Simulation summary

compound, symmetry, functional, result
monoclinic NiInZrSe3, "P21/m, #11", r2SCAN, closest Ni–Se contact distance 2.37 angstrom; closest Zr–Se contact distance 2.64 angstrom; closest In–Se contact distance 3.13 angstrom
tetragonal LaY2Pd, "P4/mmm, #123", r2SCAN, closest Y–Pd contact distance 3.04 angstrom; La–La nearest-neighbor distance 3.61 angstrom